Simulation summary

Compound, System, Functional, Remark, Result
otherwise hydrogen-covered silicon (110) surface, "reaction GeH3* + H* → GeH2* + H2(g) (elimination from an adsorbed fragment; the group's H leaves with the other site's H) at two bonded surface atoms (Si-GeH3 and Si-H), 1.25 nm² supercell", transition-state theory on rev-vdW-DF2//r²SCAN+rVV10, "not checked against measurements; may be too high, as the path was followed without spin", lg(k/s⁻¹) at 400 °C -2.4; lg(k/s⁻¹) at 600 °C 1.2; lg(k/s⁻¹) at 800 °C 3.4; lg(k/s⁻¹) at 1000 °C 5.0
"H-covered Si(001)-2×1, with one Ge atom just under the site", "reaction Si3H8(g) + H* → SiH3* + Si2H6(g) (exchange with a surface group; the molecule's Si atom gives one of its own H atoms to the leaving group, and takes the surface's) at a surface Si atom, 2.36 nm² cell", transition-state theory on ωB97M-V//r²SCAN+rVV10, not checked against measurements; a higher saddle may lie on the way; a lower path may exist, log10 of the rate coefficient in s⁻¹ for crossing the barrier out of the adsorbed state at 800 °C 3.7; log10 of the rate coefficient in s⁻¹ for crossing the barrier out of the adsorbed state at 1000 °C 5.1
bare W(110), "reaction BH3 → BH2* + H* (dissociative adsorption), 1.13 nm² cell", transition-state theory on rev-vdW-DF2//r²SCAN+rVV10, r2SCAN+rVV10 missed its lab check on barriers, log10 of the rate coefficient in s⁻¹ for crossing the barrier out of the adsorbed state at 100 °C 9.1; log10 of the rate coefficient in s⁻¹ for crossing the barrier out of the adsorbed state at 200 °C 10.1; log10 of the rate coefficient in s⁻¹ for crossing the barrier out of the adsorbed state at 300 °C 10.7; log10 of the rate coefficient in s⁻¹ for crossing the barrier out of the adsorbed state at 400 °C 11.2
α-cristobalite SiO2(101) with 4.9 single silanols per nm², "reaction O-AlMe2* + H2O → O-AlMe(OH)* + CH4 (co-reactant's ligand exchange; following O-H* + AlMe3 → O-AlMe2* + CH4; the grafted Al is bonded to one O and one OH of the surface), 1.63 nm² cell", transition-state theory on r²SCAN+rVV10, this method missed its lab check on barriers, log10 of the rate coefficient in s⁻¹ for crossing the barrier out of the adsorbed state at 400 °C 7.1